DFT results

CsReCl6 (R-3), (11-20) surface, 4.7 Å film | PBEsol | electron affinity 5.9 eV
Pb2CdS3 (Imm2), (100) face, thickness t = 4.2 Å | r2SCAN+rVV10 | electron affinity 3.3 eV